Simulation summary

Crystal & Space group & System & Theory & Result \\
\hline
HgBeTe2 & I-42d & Cu-on-Be substitution & the study of a defect (r²SCAN+rVV10, against HSE06's band edges) & defect formation enthalpy at mid-gap E_F under the growth conditions most favourable to the defect -0.20 eV \\
Ag6SiO4(SO4) & I4_1/amd & Fe-on-Si substitution & the study of a defect (r²SCAN, against HSE06's band edges) & defect formation enthalpy at mid-gap E_F under the growth conditions most favourable to the defect 1.03 eV; defect formation energy at mid-gap on the lowest-energy site under the most favorable growth conditions 1.03 eV \\
Bi3InO6 & R-3 & Zn at an interstitial site & the study of a defect (r²SCAN, against HSE06's band edges) & defect formation enthalpy at mid-gap E_F under the growth conditions most favourable to the defect 1.50 eV; energy to form the interstitial from its elemental reservoir at a mid-gap Fermi level 0.37 eV \\
NbSb3O8 & P1 & Ta on Sb's site & the study of a defect (r²SCAN, against HSE06's band edges, with one trapped carrier's self-interaction removed) & defect formation enthalpy at mid-gap E_F under the growth conditions most favourable to the defect 0.21 eV \\
SiSeS & P2_1/c & K at an interstitial site & the study of a defect (r²SCAN+rVV10, against HSE06's band edges) & defect formation enthalpy at mid-gap E_F under the growth conditions most favourable to the defect 1.39 eV; energy to form the interstitial from its elemental reservoir at a mid-gap Fermi level -1.04 eV \\
hafnium carbodiimide & Pbcn & B-on-C substitution & the study of a defect (r²SCAN, against HSE06's band edges, with one trapped carrier's self-interaction removed) & defect formation enthalpy at mid-gap E_F under the growth conditions most favourable to the defect 2.19 eV \\
tetraarsenic trisulfide & Pnma & Cd at an interstitial site & the study of a defect (r²SCAN+rVV10, against HSE06's band edges) & defect formation enthalpy at mid-gap E_F under the growth conditions most favourable to the defect 2.05 eV; energy to form the interstitial from its elemental reservoir at a mid-gap Fermi level 0.80 eV \\
Rb4ThO4 & C2/m & F-on-O substitution & the study of a defect (r²SCAN, against HSE06's band edges) & defect formation enthalpy at mid-gap E_F under the growth conditions most favourable to the defect -0.18 eV \\
Mg4Se3S & R3m & Si at an interstitial site & the study of a defect (r²SCAN+rVV10, against HSE06's band edges) & defect formation enthalpy at mid-gap E_F under the growth conditions most favourable to the defect 3.74 eV; energy to form the interstitial from its elemental reservoir at a mid-gap Fermi level 3.74 eV \\
Sr3Al2As4 & C2/c & C on As's site & the study of a defect (r²SCAN+rVV10, against HSE06's band edges, with one trapped carrier's self-interaction removed) & defect formation enthalpy at mid-gap E_F under the growth conditions most favourable to the defect 1.81 eV \\
magnesium metasilicate & Pbcn & F at an interstitial site & the study of a defect (r²SCAN, against HSE06's band edges, with one trapped carrier's self-interaction removed) & defect formation enthalpy at mid-gap E_F under the growth conditions most favourable to the defect 1.19 eV; energy to form the interstitial from its elemental reservoir at a mid-gap Fermi level -2.15 eV \\
HgCdSeS & R3m & Li at an interstitial site & the study of a defect (r²SCAN, against HSE06's band edges) & defect formation enthalpy at mid-gap E_F under the growth conditions most favourable to the defect -0.04 eV; energy to form the interstitial from its elemental reservoir at a mid-gap Fermi level -2.00 eV \\